F7 Lu2 Tl1 [Cmmm] / r2SCAN meta-GGA / crystal density 6.98 g/cm3 / signed distance to the hull of all other phases (positive above) 21 meV per atom / cohesive energy Ec 5.59 eV per atom
Gd1 Sc2 [P6/mmm] / DFT (PBE) / crystal density 5.06 g/cm3 / signed distance to the hull of all other phases (positive above) 60 meV per atom / cohesive energy Ec 3.91 eV per atom / Fermi-level density of states 1.82 per eV per atom
Bi4 Fe1 Se4 [P-3m1] / r2SCAN meta-GGA / crystal density 7.57 g/cm3 / cohesive energy Ec 2.90 eV per atom / Fermi-level density of states 0.138 per eV per atom
MnFeIrO6 [P-31c] / r2SCAN meta-GGA / crystal density 7.52 g/cm3 / signed distance to the hull of all other phases (positive above) 120 meV per atom / cohesive energy Ec 4.90 eV per atom / Fermi-level density of states 0.21 per eV per atom
Cl1 H1 O1 Tl2 [P2_1/m] / r²SCAN+rVV10 / crystal density 7.41 g/cm3 / signed distance to the hull of all other phases (positive above) 16 meV per atom / cohesive energy Ec 3.24 eV per atom
Ga8 Ir3 Np3 [Imm2] / r2SCAN meta-GGA / crystal density 12.17 g/cm3 / signed distance to the hull of all other phases (positive above) 12 meV per atom / cohesive energy Ec 4.71 eV per atom / Fermi-level density of states 0.44 per eV per atom
F6 K1 Mn1 Na2 [P-1] / r²SCAN+U / crystal density 3.12 g/cm3 / signed distance to the hull of all other phases (positive above) 13 meV per atom
NaMn2F6 [Pc] / r²SCAN+U / crystal density 3.47 g/cm3 / Fermi-level density of states 0.128 per eV per atom
Eu1 O4 Sb1 [P2_1/c] / r2SCAN meta-GGA / crystal density 7.34 g/cm3 / signed distance to the hull of all other phases (positive above) 44 meV per atom / cohesive energy Ec 4.97 eV per atom
FeNiP [P4/nmm] / r2SCAN meta-GGA / crystal density 7.08 g/cm3 / signed distance to the hull of all other phases (positive above) 31 meV per atom / cohesive energy Ec 4.64 eV per atom / Fermi-level density of states 0.29 per eV per atom
Cl5 Cr1 Mn1 O1 [P1] / r²SCAN+rVV10 / crystal density 3.04 g/cm3 / cohesive energy Ec 3.54 eV per atom
Br1 F1 Sn1 [P4/nmm] / r²SCAN+rVV10 / crystal density 5.66 g/cm3 / signed distance to the hull of all other phases (positive above) 37 meV per atom / cohesive energy Ec 3.56 eV per atom